Computed values

Calculations on a neutral O vacancy in K2ScRuO6 in Fm-3m (40-atom cell, from the pure elements) with HSE06 (remark: doubtful: it includes the strain energy of another functional's geometry) yield an E_f of 1.06 eV. With PBEsol, we obtain for a neutral missing Y atom (5-fold site) in GeS3Se3Y8 in #166 (30-atom simulation cell) a mean density of states in a window of roughly ±0.4 eV centred on E_F of 0.420 states/eV per atom. Calculations on a neutral missing Rh atom in F6NiRh in #148 (32-atom simulation cell) with r2SCAN+rVV10 yield a net μ_spin per cell of 9 μB and a highest spin magnetic moment among all atomic sites of 1.818 μB. With r2SCAN, we obtain for a Rh-for-Al substitution in purple plague (AuAl2) in #225 (substituted fraction x = 1/32) (remark: doubtful) a substitutional energy of 0.96 eV. Calculations on Ag4NbPd10Ta in #65 with r2SCAN yield a Ta–neighbour distance averaged over the 12 closest atoms of 2.759 angstrom. Calculations on a neutral Mg vacancy (site 2 of 2) in Mg4SnSiO8 in P3m1 (42-atom cell) with r2SCAN yield a net μ_spin per cell of 2 μB and a highest spin magnetic moment among all atomic sites of 0.489 μB. With TM, we obtain for D0a Cu3Ti a mean density of states in a window of roughly ±0.2 eV centred on E_F of 0.647 states/eV per atom. Calculations on a neutral missing O atom (site 2 of 4) in Nb7O9Sr in #123 (34-atom cell, μ_i = μ_i(pure element)) with MACE-MPA-0 (machine-learned potential) yield an E_f of 5.93 eV. With HISS, we obtain for an atomically thin sheet of scandium oxide chloride in #59 (2-layer-thick film) an electron affinity χ of 3.06 eV. Calculations on a neutral missing Ag atom in AgCu5P in #123 (28-atom simulation cell) with HSE06 yield a mean density of states in a window of roughly ±0.4 eV centred on E_F of 0.257 states/eV per atom. With PBEsol, we obtain for a (001)-oriented Au2PdSn2 surface in #15 (13.1 Å thick) a surface energy per unit area of 0.94 J/m². Calculations on a (001)-oriented Ga6Ir4Y surface in #121 (13.8 Å thick) with r2SCAN yield a mean density of states in a window of roughly ±0.2 eV centred on E_F of 0.533 states/eV per atom. Calculations on a W-for-Mo substitution (site 1 of 3) in Al12Mo3Ti in #8 (substituted fraction x = 1/6) with HSE06 yield a substitutional energy of 0.62 eV. Calculations on a (010)-oriented Ag2HgSeSiTe3 surface in #8 (13.1 Å thick) with HISS yield a VBM depth below vacuum of 6.11 eV. Calculations on Nb2Te in #129 with vdW-DF3-opt1 yield a mean density of states in a window of roughly ±0.4 eV centred on E_F of 0.696 states/eV per atom. Calculations on a Pb-for-Al substitution in Al12Mn in #204 (substituted fraction x = 1/24) with optPBE-vdW yield a mean density of states in a window of roughly ±0.4 eV centred on E_F of 0.323 states/eV per atom. Calculations on a neutral V-on-P antisite in VP2O7 in P1 (40-atom cell, from the pure elements) with LDA (remark: doubtful: it includes the strain energy of another functional's geometry) yield an E_f of -0.62 eV. Calculations on Nb5Pd2 in #139 with PBEsol yield a mean density of states in a window of roughly ±0.4 eV centred on E_F of 0.906 states/eV per atom. With TM, we obtain for a (110)-oriented Cr2W3 surface in #123 (8.6 Å thick) a mean density of states in a window of roughly ±0.2 eV centred on E_F of 0.950 states/eV per atom. Calculations on C substituting for P in NiAs-type AlP in P63/mmc (1 in 18) with PBEsol yield a substitutional energy of 2.22 eV. With HSE06, we obtain for a neutral La self-interstitial in CaLa3Te4 in #194 (64-atom cell, μ_i = μ_i(pure element)) (remark: doubtful: it includes the strain energy of another functional's geometry) an E_f of 2.31 eV. Calculations on Ru6Ta5Zr in #10 with PBEsol yield a formation energy per atom of -0.35 eV/atom. Calculations on TiNb3Co8Al4 in Pm-3m with AM05 (remark: doubtful: it includes the strain energy of another functional's geometry) yield a mixing enthalpy with respect to Fm-3m TiCo2Al and Fm-3m NbCo2Al of 3.664 meV atom⁻¹. Calculations on a sheet of MgGe2I6 in C2/m (1 layer) with r2SCAN+rVV10 yield a VBM depth below vacuum of 5.97 eV.